Simulation summary

Compound & Space group & Functional & Shear modulus (Hill average) [GPa] & Young's modulus (Hill average) [GPa] & Poisson's ratio (Hill average) & Longitudinal speed of sound in a polycrystal [km/s] & Transverse speed of sound in a polycrystal [km/s] & Elastic Debye temperature [K] \\
\hline
ordered Zr₀.₂Ti₀.₈N & C2/m, #12 & PET-MAD-S 1.6 (machine-learned potential) & 146.9 & 365.9 & 0.246 & 8.670 & 5.034 & 769.2 \\